First-principles data

## Ni2ZnGe in Fm-3m
PBEsol results
a: 5.728 Å
theoretical density: 9.027 g cm⁻³
average nearest-neighbor distance: 2.480 Å
shortest Ge–neighbor distance in the first coordination shell: 2.480 Å
longest Ge bond length in the first coordination shell: 2.480 Å